Computed values

Task: estimate the rev-vdW-DF2 result for the elementary step cyclo[C(O)CCH2CHCHCCHCH]* + O* -> cyclo[C(O)CCHCHCHCCHCH]* + OH* on the Rh(100) surface (remark: not checked against measurements).
Answer: ΔE_r (each adsorbed species calculated separately) -0.08 eV

Q: What does optB88-vdW//rev-vdW-DF2 give for the reaction SiH3N(C(CH3)(NCH3))(CH3)* → SiH2N(C(CH3)(NCH3))(CH3)* + H* on Sc/Si-terminated ScSi(010) (axes c < a < b) (remark: not checked against measurements)?
A: The ΔE_r (each adsorbed species calculated separately) is -0.20 eV.

Task: estimate the RPBE//rev-vdW-DF2 result for the reaction Al(C2H5)2(acac)* → Al(C2H5)(acac)* + C2H5* on Al-terminated NiAl(100) (acac: acetylacetonate) (remark: this method puts whole depositions too far uphill).
Answer: ΔE_r (each adsorbed species calculated separately) -0.75 eV

Q: What does HSE06-D3(BJ)//r2SCAN+rVV10 give for the etch step (*Ge)(*Si)(*SiF)SiF + F(g) → Si-F-Si, with the radical bridging the two atoms whose bond has parted (F• breaking the Si-Si dimer bond; Ge in place of one of the site's Si neighbours) on F-terminated Si(100)-(2×1), one F per dimer atom (1.18 nm² surface cell) (remark: not checked against measurements; the product isn't quite the equation's)?
A: The lowest reaction energy found among the sites, separated reactants to product is -3.84 eV.

Q: What does optB88-vdW//rev-vdW-DF2 give for the elementary step cyclo[CCCHCH(O)CHCH]* + O* -> cyclo[CCCHCCH(O)CH]* + OH* on the Ir(100) surface (remark: not checked against measurements)?
A: The ΔE_r (each adsorbed species calculated separately) is 1.00 eV.

Q: What does optB88-vdW//rev-vdW-DF2 give for the reaction acac* → CH3C(O)CHC(CH2)O* + H* on Al/Cu-terminated η2-CuAl(001) (axes b < c < a) (acac: acetylacetonate) (remark: not checked against measurements)?
A: The ΔE_r (each adsorbed species calculated separately) is -0.51 eV.

Q: What does rev-vdW-DF2 give for the reaction SiICH3* → CH3* + SiI* on Si-terminated C49-TiSi2(021) (axes a < c < b) (remark: not checked against measurements)?
A: The ΔE_r (each adsorbed species calculated separately) is -0.46 eV.

Task: estimate the HSE06-D3(BJ)//r2SCAN+rVV10 result for the etch step H(g) → H (on its neighbour Ge), with the surface's Ge-Ge parted (the first reaction of H• near the Ge-Ge back bond of (*Ge)2(*GeH)GeH) on H-terminated Ge(100)-(2×1), one H per dimer atom (1.28 nm² surface cell) (remark: not checked against measurements).
Answer: reaction energy from the separated reactants to the product -0.94 eV

Task: estimate the r2SCAN+rVV10 result for the etch step (*N)2(*NH)TiF + HCl(g) → (*N)2TiClF···*NH2 (HCl adding across the Ti-N back bond (to *NH); Ti in place of the reacting Si atom) on β-Si3N4(0001) with 6.0 NH2 and 6.0 NH per nm² (1.50 nm² cell) (remark: not checked against measurements).
Answer: reaction energy from separated reactants to product -0.96 eV

Q: What does rev-vdW-DF2 give for the reaction cyclo[C(C)CHCHCHCH]* → CHCHC(C)CHCH* on Si-terminated HfSi(210) (axes b < c < a) (remark: not checked against measurements)?
A: The ΔE_r (each adsorbed species calculated separately) is 0.50 eV.

Task: estimate the RPBE//rev-vdW-DF2 result for the reaction Pt(CH3)2(Cp)* → Pt(CH3)2* + (Cp)* on Pt(111) (remark: this method puts whole depositions too far uphill; an adsorbate's ring lies on the surface, and has nearly left its metal).
Answer: ΔE_r (each adsorbed species calculated separately) -0.53 eV

Task: estimate the rev-vdW-DF2 result for SiClOC(CH3)(CHC(CH3)(O))(ads) → SiOC(CH3)(CHC(CH3)(O))(ads) + Cl(ads) on CoSi2(110) (Co/Si-terminated) (remark: not checked against measurements).
Answer: ΔE_r (each adsorbed species calculated separately) 0.48 eV